compound, space group, case, theory, a [Å], b [Å], length of lattice vector c [Å], ρ_calc [g/cc], ⟨d_NN⟩ [Å], minimum first-shell coordination distance d_min of Sb [Å]
InGa2AsSb2, Cm, +0.8% uniaxial strain along [100], GGA-PBEsol, 14.45, 4.311, 12.16, 5.555, 2.569, 2.617